## gaseous InMe2(StBu), name: (tert-butanethiolato)dimethylindium
ωB97M-V//ωB97X-D3(BJ) results
RMS radius of the excess-electron orbital in the relaxed anion: 2.3 Å

## gaseous MnI(CO)5, name: pentacarbonyliodomanganese
ωB97M-V//ωB97X-D3(BJ) results
RMS radius of the excess-electron orbital in the relaxed anion: 2.2 Å

## gaseous AlMe2Br, name: bromodimethylaluminium
ωB97M-V//ωB97X-D3(BJ) results
RMS radius of the excess-electron orbital in the relaxed anion: 2.3 Å

## gaseous Ir(SiH3)(CO)4, name: tetracarbonyl(silyl)iridium
ωB97M-V//ωB97X-D3(BJ) results
RMS radius of the excess-electron orbital in the relaxed anion: 2.3 Å

## gaseous CF2ClI, name: chlorodifluoroiodomethane
ωB97M-V//ωB97X-D3(BJ) results
RMS radius of the excess-electron orbital in the relaxed anion: 2.1 Å

## gaseous AlMe2(StBu), name: (tert-butanethiolato)dimethylaluminium
ωB97M-V//ωB97X-D3(BJ) results
RMS radius of the excess-electron orbital in the relaxed anion: 2.4 Å

## gaseous Ga(NEt2)3, name: tris(diethylamido)gallium
ωB97M-V//ωB97X-D3(BJ) results
RMS radius of the excess-electron orbital in the relaxed anion: 2.2 Å

## gaseous Ru(CO)3(PH3), name: tricarbonyl(phosphine)ruthenium
ωB97M-V//ωB97X-D3(BJ) results
RMS radius of the excess-electron orbital in the relaxed anion: 1.9 Å

## gaseous Si(OMe)3(OAc), name: (acetato)trimethoxysilane
ωB97M-V//ωB97X-D3(BJ) results
remark: the ion is at best metastable
RMS radius of the excess-electron orbital in the relaxed anion: 1.6 Å

## gaseous InMe(SiH3), name: methyl(silyl)indium
ωB97M-V//ωB97X-D3(BJ) results
RMS radius of the excess-electron orbital in the relaxed anion: 2.3 Å

## gaseous IrMe(CO)2, name: dicarbonyl(methyl)iridium
ωB97M-V//ωB97X-D3(BJ) results
RMS radius of the excess-electron orbital in the relaxed anion: 1.9 Å

## gaseous BMe(OtBu), name: (tert-butoxo)(methyl)boron
ωB97M-V//ωB97X-D3(BJ) results
RMS radius of the excess-electron orbital in the relaxed anion: 2.1 Å

## gaseous Ge(SiH3)4, name: tetrakis(silyl)germane
ωB97M-V//ωB97X-D3(BJ) results
RMS radius of the excess-electron orbital in the relaxed anion: 2.8 Å

## gaseous Sn(O)Me2, name: dimethyloxotin
ωB97M-V//ωB97X-D3(BJ) results
RMS radius of the excess-electron orbital in the relaxed anion: 2.1 Å

## gaseous GaEt2Cl, name: chlorodiethylgallium
ωB97M-V//ωB97X-D3(BJ) results
RMS radius of the excess-electron orbital in the relaxed anion: 2.1 Å

## gaseous Si(O)MeCl, name: chloro(methyl)oxosilicon
ωB97M-V//ωB97X-D3(BJ) results
RMS radius of the excess-electron orbital in the relaxed anion: 1.9 Å

## gaseous Ru(allyl)Cl(CO)2, name: (allyl)dicarbonylchlororuthenium
ωB97M-V//ωB97X-D3(BJ) results
RMS radius of the excess-electron orbital in the relaxed anion: 1.9 Å

## gaseous Ga(vinyl)2, name: divinylgallium
ωB97M-V//ωB97X-D3(BJ) results
RMS radius of the excess-electron orbital in the relaxed anion: 2.0 Å

## gaseous HfF4(NCMe), name: (acetonitrile)tetrafluorohafnium
ωB97M-V//ωB97X-D3(BJ) results
RMS radius of the excess-electron orbital in the relaxed anion: 1.8 Å

## gaseous InMe2(NEt2), name: (diethylamido)dimethylindium
ωB97M-V//ωB97X-D3(BJ) results
RMS radius of the excess-electron orbital in the relaxed anion: 2.4 Å

## gaseous GaMe2(StBu), name: (tert-butanethiolato)dimethylgallium
ωB97M-V//ωB97X-D3(BJ) results
RMS radius of the excess-electron orbital in the relaxed anion: 2.3 Å

## gaseous GaMe(dmae), name: (2-dimethylaminoethoxo)(methyl)gallium
ωB97M-V//ωB97X-D3(BJ) results
RMS radius of the excess-electron orbital in the relaxed anion: 2.1 Å

## gaseous Sn(tBu)(NMe2)3, name: (tert-butyl)tris(dimethylamido)tin
ωB97M-V//ωB97X-D3(BJ) results
RMS radius of the excess-electron orbital in the relaxed anion: 2.3 Å